Calculated properties

[HSE06] tetragonal Pt4Ag (I4/m, tetragonal): formation energy per atom = 0.0 eV atom⁻¹
[SevenNet-l3i5 (machine-learned potential)] tetragonal MgAg2Sn (P4/mmm, tetragonal): formation energy per atom = -0.1 eV atom⁻¹
[LDA] triclinic Ge3C5 (P1, triclinic) (remark: doubtful: it includes the strain energy of another functional's geometry): formation energy per atom = 0.8 eV atom⁻¹
[BLYP] tetragonal RbNaCaH4 (I4mm, tetragonal): formation energy per atom = -0.4 eV atom⁻¹
[LDA] tetragonal ZnMoO4 (zinc molybdenum oxide) (I4_1/a, tetragonal) (remark: doubtful: it includes the strain energy of another functional's geometry): formation energy per atom = -2.1 eV atom⁻¹ [lab value: ZnMoO4 (P-1): formation enthalpy -1139.7 kJ/mol]
[HSE06] orthorhombic BaNiSnSb (Cmcm, orthorhombic): formation energy per atom = -0.6 eV atom⁻¹
[PET-OMat-S (machine-learned potential)] orthorhombic CaLaAg4 (Imm2, orthorhombic): formation energy per atom = -0.3 eV atom⁻¹
[PBEsol] tetragonal Ta2VC3 (P4/mmm, tetragonal): formation energy per atom = -0.6 eV atom⁻¹
[r2SCAN] ZnGa2SnN4 (I-42m): formation energy per atom = -0.3 eV atom⁻¹
[PET-OMat-S (machine-learned potential)] trigonal TiTa2Mo6 (P-31m, trigonal): formation energy per atom = -0.1 eV atom⁻¹
[RPA@r2SCAN] rhombohedral ZnSiN2 (zinc silicon nitride) (R-3m, rhombohedral): formation energy per atom = -0.5 eV atom⁻¹
[BLYP] Sb2Se5 (Fdd2) (remark: doubtful: it relaxed to a cell whose proportions differ from the given one's by over 8%): formation energy per atom = -0.1 eV atom⁻¹
[PBEsol] orthorhombic Cu2CdPbS2Se2 (Fmm2, orthorhombic): formation energy per atom = -0.3 eV atom⁻¹
[BEEF-vdW] half-Heusler MgCuSb: formation energy per atom = -0.2 eV atom⁻¹
[r2SCAN] tetragonal BaCoNiAs2 (I-4m2, tetragonal): formation energy per atom = -0.7 eV atom⁻¹
[SevenNet-0 (machine-learned potential)] Li4Sr3SnGeN6 (Cm): formation energy per atom = -0.6 eV atom⁻¹
[optB86b-vdW] orthorhombic InLa2 (Cmcm, orthorhombic) (remark: doubtful: it includes the strain energy of another functional's geometry): formation energy per atom = -0.3 eV atom⁻¹
[r2SCAN+D3(BJ)] Hf2MoPt (Fm-3m): formation energy per atom = -0.7 eV atom⁻¹
[RPA@PBEsol] Ba2Rh (Fm-3m) (remark: doubtful: it includes the strain energy of another functional's geometry): formation energy per atom = -0.1 eV atom⁻¹
[PET-OMat-S+D3(BJ) (machine-learned potential)] cubic LiGaC (F-43m, cubic): formation energy per atom = 0.0 eV atom⁻¹
[LDA] rhombohedral ScCu2Ga4 (R-3m, rhombohedral) (remark: doubtful: it includes the strain energy of another functional's geometry): formation energy per atom = -0.3 eV atom⁻¹
[PET-OMAD-S (machine-learned potential)] tetragonal RbCl2 (I4/mmm, tetragonal): formation energy per atom = -1.4 eV atom⁻¹
[PET-OMat-S (machine-learned potential)] hexagonal Co2Si (dicobalt silicide) (P6_3/mmc, hexagonal): formation energy per atom = -0.4 eV atom⁻¹ [lab value: Co2Si (Pnma): formation enthalpy -27.6 kcal/mol (298 K, listed as formation energy)]
[r2SCAN] tetragonal Ag2MnPbS4 (I-42m, tetragonal): formation energy per atom = -0.4 eV atom⁻¹